Calculated properties

Compound, System, Functional, Remark, Result
"(OH + H)/AlN(101̄0) (one Al-OH bond per top Al, one N-H bond per top N)", "Cl atom (bonded to Hf; one of 4 alike) of intact adsorbed HfCl4, θ = 1.08 nm⁻²", HSE06 ΔSCF on r²SCAN+rVV10 geometries, "its lab check passed, but had no case like this; the surface is metastable, as it has a lower form", "Cl 2p3/2 binding energy (referenced to the vacuum level of the adsorbate-free surface, calibrated to one measured line) 203.19 eV"
bare Ir(111), "Cl atom (in Cl3Hf; bonded to Hf; one of 2 alike) of the adsorbed product of the step HfCl4 → HfCl3* + Cl*, coverage 0.98 per nm²", PBEsol ΔSCF on r²SCAN+rVV10 geometries, "its lab check passed, but had no case like this; the product may have lower forms", "EB(Cl 2p3/2) (EF = 0, calibrated to one experimental line) 198.20 eV"
Ru(0001) with a quarter monolayer of atomic oxygen adsorbed at hcp hollows in a (2×2) arrangement, "Cl atom (bonded to Si) of intact adsorbed SiMe2Cl2, θ = 0.99 nm⁻²", PBEsol ΔSCF on r²SCAN+rVV10 geometries, "its lab check passed, but had no case like this; at best metastable, as a reacted form is lower; the hole is probably overscreened in this small cell; a charge-transfer final state, so the main line may lie higher", "EB(Cl 2p3/2) (EF = 0, calibrated to one experimental line) 200.05 eV"
"Si(111), with one H on each top Si atom", "Cl atom (in Cl2HMoO2; bonded to Mo; one of 2 alike) of reacted MoO2Cl2 (split into Cl2MoO (on H and Si) and O (on Si)), coverage 0.87 per nm²", HSE06 ΔSCF on r²SCAN+rVV10 geometries, "its lab check passed, but had no case like this; other products may be lower", "Cl 2p3/2 binding energy (referenced to the vacuum level of the adsorbate-free surface, calibrated to one measured line) 202.08 eV"
"p(2×1)-O/Mo(110) (0.5 ML, threefold hollow)", "Cl atom (bonded to 3 Mo of the surface; one of 2 alike) of reacted Si2Cl6 (split into Cl4Si2 (on O) and 2 × Cl (on Mo)), θ = 0.89 nm⁻²", PBEsol ΔSCF on r²SCAN+rVV10 geometries, "its lab check passed, but had no case like this; other products may be lower", "EB(Cl 2p3/2) (EF = 0, calibrated to one experimental line) 198.96 eV"
hydroxylated m-HfO₂(1̄11) with terminal and bridging OH coverages of 2.3 and 2.3 nm⁻², "Cl atom (in Cl5Si2; bonded to Si, and to Hf of the surface; one of 2 alike) of the adsorbed product of the step O-H* + Si2Cl6 → O-Si(SiCl3)Cl2* + HCl (SiCl3 = trichlorosilyl), θ = 0.76 nm⁻²", PBEsol ΔSCF on r²SCAN+rVV10 geometries, "its lab check passed, but had no case like this; the product may have lower forms", "Cl 2p3/2 binding energy (referenced to the vacuum level of the adsorbate-free surface, calibrated to one measured line) 204.02 eV"
pristine (110) facet of rutile-type SnO₂, "Cl atom (in Cl3Hf; bonded to Hf, and to Sn of the surface; one of 2 alike) of the adsorbed product of the step HfCl4 → HfCl3* + Cl*, θ = 0.78 nm⁻²", PBEsol ΔSCF on r²SCAN+rVV10 geometries, "its lab check passed, but had no case like this; the product may have lower forms", "Cl 2p3/2 binding energy (referenced to the vacuum level of the adsorbate-free surface, calibrated to one measured line) 205.30 eV"
β-Si3N4(0001) with 6.0 NH2 and 6.0 NH per nm², "Cl atom (in Cl2H2NZr; bonded to Zr; accepting an H bond from N; Cl-Zr 2.52 Å) of the adsorbed product of the step N-ZrCl3* + NH3 → N-ZrCl2(NH2)* + HCl (earlier: ZrCl4 binds at N-H and loses Cl as HCl), coverage 0.67 per nm²", PBEsol ΔSCF on r²SCAN+rVV10 geometries, "its lab check passed, but had no case like this; the product may have lower forms", "Cl 2p3/2 binding energy (referenced to the vacuum level of the adsorbate-free surface, calibrated to one measured line) 201.95 eV"
amorphous InGaZnO₄ with a surface OH density of 6.9 nm⁻², "Cl atom (bonded to Si; accepting 2 H bonds from O) of intact adsorbed SiH2Cl2, θ = 0.86 nm⁻²", r²SCAN ΔSCF on r²SCAN+rVV10 geometries, "its lab check passed, but had no case like this; one small patch, and a learned potential made the glass; the surface is metastable, as it has a lower form; at best metastable, as a reacted form is lower", "Cl 2p3/2 binding energy (referenced to the vacuum level of the adsorbate-free surface, calibrated to one measured line) 203.48 eV"
bare Cu(111), "Cl atom (in Cl2HSi; bonded to Si; one of 2 alike) of reacted SiHCl3 (split into Cl2HSi (on Cu) and Cl (on Cu)), coverage 1.14 per nm²", r²SCAN ΔSCF on r²SCAN+rVV10 geometries, "its lab check passed, but had no case like this; other products may be lower", "EB(Cl 2p3/2) (EF = 0, calibrated to one experimental line) 198.98 eV"
bare W(110) slab, "Cl atom (bonded to Mo) of intact adsorbed MoCl5, θ = 0.88 nm⁻²", r²SCAN ΔSCF on r²SCAN+rVV10 geometries, "its lab check passed, but had no case like this; may be in another magnetic state; at best metastable, as a reacted form is lower; a charge-transfer final state, so the main line may lie higher", "EB(Cl 2p3/2) (EF = 0, calibrated to one experimental line) 196.89 eV"
W(110)/a-Al₂O₃/W(110) stack with 6.2 extra O atoms per nm², added Cl atom (bonded to 2 W at 2.38 to 2.41 Å and 1 Al at 2.55 Å; 1.8 Å into the amorphous Al2O3 from the electrode's outer plane) at Cl on O's site (1.8 Å into the amorphous Al2O3 from the electrode's outer plane) in a stack, PBEsol ΔSCF on r²SCAN geometries, "atoms' shifts narrowly missed their lab check; one small model of the interface; the stack has a lower, rebuilt form; includes a wider rearrangement of the stack; atoms move off their sites; the oxide's binding energies are probably too high", "EB(Cl 2p3/2) relative to EF, calibrated to one measured peak 199.70 eV"